compound & symmetry & theory & result & lab value \\
\hline
Mg$_{3}$In$_{2}$Ge$_{3}$Te$_{9}$ & No. 156 & r2SCAN+rVV10 & density 5.41 g/cm³; cohesive energy 3.05 eV/atom; states at Fermi level 0.273 per eV per atom & - \\
Mn$_{4}$Ir$_{6}$Ga$_{3}$ & No. 139 & r2SCAN & density 14.35 g/cm³; energy above competing phases 68 meV/atom; cohesive energy 5.34 eV/atom; states at Fermi level 0.45 per eV per atom & - \\
Be$_{2}$GeSiAs$_{4}$ & No. 82 & r2SCAN & density 4.48 g/cm³; energy above competing phases 0 meV/atom; cohesive energy 3.71 eV/atom & - \\
CaPbFeGaO$_{5}$ & No. 19 & r2SCAN+U & density 6.34 g/cm³; energy above competing phases 47 meV/atom & - \\
Mo$_{5}$CuZn$_{3}$Al$_{11}$ & No. 5 & r2SCAN & density 5.92 g/cm³; cohesive energy 4.12 eV/atom; states at Fermi level 0.049 per eV per atom & - \\
YB3O6 & P-1 & r2SCAN+rVV10 & density 3.65 g/cm³; energy above competing phases 61 meV/atom; cohesive energy 6.99 eV/atom & - \\
ScZr$_{3}$Ru$_{4}$Te$_{4}$ & No. 215 & r2SCAN & density 8.23 g/cm³; energy above competing phases 91 meV/atom; cohesive energy 5.40 eV/atom; states at Fermi level 0.77 per eV per atom & - \\
NbS$_{2}$I$_{2}$ & No. 12 & r2SCAN & density 4.41 g/cm³; cohesive energy 3.75 eV/atom & - \\
TlBa$_{6}$Lu$_{2}$Ta$_{3}$O$_{18}$ & No. 147 & r2SCAN & density 8.23 g/cm³; energy above competing phases -1 meV/atom; cohesive energy 6.45 eV/atom & - \\
NbO(PO$_{4}$) & No. 85 & rev-vdW-DF2 & density 4.01 g/cm³; energy above competing phases -43 meV/atom & - \\
CoPt$_{4}$ & No. 139 & PBEsol & density 19.61 g/cm³; states at Fermi level 1.23 per eV per atom & - \\
Y3Hf5N9 & Cm & r2SCAN & density 9.34 g/cm³; energy above competing phases 57 meV/atom; cohesive energy 7.05 eV/atom; states at Fermi level 0.21 per eV per atom & - \\
LiGaSe2 & P212121 & r2SCAN+rVV10 & density 4.12 g/cm³; cohesive energy 3.51 eV/atom & LiGaSe2 (Pna21): density = 4.24 g/cm³ (single crystal, calculated from X-ray cell) \\
Ba$_{3}$AcMnFeTi$_{2}$O$_{12}$ & No. 141 & r2SCAN & density 6.87 g/cm³; energy above competing phases 17 meV/atom; cohesive energy 6.09 eV/atom & - \\
TiRh$_{3}$Al$_{2}$ & No. 129 & r2SCAN & density 8.26 g/cm³; energy above competing phases 4 meV/atom; cohesive energy 5.80 eV/atom; states at Fermi level 0.26 per eV per atom & - \\
KPbCl$_{3}$ & No. 62 & r2SCAN+rVV10 & density 3.82 g/cm³; cohesive energy 3.37 eV/atom & - \\
Cr4C3N & Pmm2 & r2SCAN & density 6.62 g/cm³; cohesive energy 5.31 eV/atom; states at Fermi level 0.276 per eV per atom & - \\
Lu$_{2}$Ti$_{2}$O$_{5}$Se$_{2}$ & No. 139 & r2SCAN & density 6.68 g/cm³; energy above competing phases 14 meV/atom; cohesive energy 6.44 eV/atom & - \\
ScCu$_{4}$Au & No. 216 & r2SCAN & density 9.96 g/cm³; energy above competing phases -25 meV/atom; states at Fermi level 0.55 per eV per atom & - \\
Ta$_{3}$Mo$_{2}$Sb$_{2}$ & No. 139 & r2SCAN & density 11.43 g/cm³; energy above competing phases 72 meV/atom; cohesive energy 5.87 eV/atom; states at Fermi level 0.53 per eV per atom & - \\
BaSrS2 & R-3m & r2SCAN+rVV10 & density 4.02 g/cm³; energy above competing phases 13 meV/atom; cohesive energy 5.04 eV/atom & - \\
BaFe2B2 & I4/mmm & r2SCAN & density 5.76 g/cm³; cohesive energy 4.81 eV/atom; states at Fermi level 0.544 per eV per atom & - \\
Ac$_{2}$InAlO$_{6}$ & No. 148 & r2SCAN & density 8.84 g/cm³; energy above competing phases 29 meV/atom; cohesive energy 6.17 eV/atom & - \\
HfTi$_{2}$Sn$_{3}$B$_{2}$O$_{9}$N$_{2}$ & No. 149 & r2SCAN & density 4.49 g/cm³; energy above competing phases 58 meV/atom; cohesive energy 6.17 eV/atom & - \\
ZnGeN2 & P-62m & r2SCAN & density 5.02 g/cm³; energy above competing phases 165 meV/atom; cohesive energy 3.90 eV/atom & - \\
Cs$_{10}$LiBiCu$_{4}$Nb$_{4}$Te$_{20}$ & No. 5 & r2SCAN+rVV10 & density 5.15 g/cm³; energy above competing phases 26 meV/atom; cohesive energy 3.45 eV/atom & - \\
AgScTe$_{2}$ & No. 164 & r2SCAN+rVV10 & density 6.48 g/cm³; energy above competing phases 4 meV/atom; cohesive energy 4.00 eV/atom & - \\
W2AlB4 & Immm & r2SCAN & density 10.98 g/cm³; energy above competing phases 145 meV/atom; cohesive energy 6.51 eV/atom; states at Fermi level 0.20 per eV per atom & - \\
Bi2Mg8Te5 & I-4m2 & r2SCAN+rVV10 & density 4.27 g/cm³; energy above competing phases 11 meV/atom; cohesive energy 2.91 eV/atom & - \\
CsMgMnSbO$_{6}$ & No. 2 & PBEsol & density 4.75 g/cm³; energy above competing phases 10 meV/atom & - \\
Sr$_{2}$CuInO$_{4}$ & No. 14 & r2SCAN & density 5.27 g/cm³; energy above competing phases 100 meV/atom; cohesive energy 4.76 eV/atom & - \\
HfTiSb & No. 139 & r2SCAN & density 9.58 g/cm³; energy above competing phases -38 meV/atom; cohesive energy 5.13 eV/atom; states at Fermi level 0.55 per eV per atom & - \\